Computed values

When NbTaCN (Cm) is calculated with PET-OMAD-S (machine-learned potential), the cell volume per atom is 11.0 Å3/atom.
We ran revPBE on Al2NiTa(100) surface (I-4m2) (5.6 Å slab) and found that its computed band gap is 0.00 eV.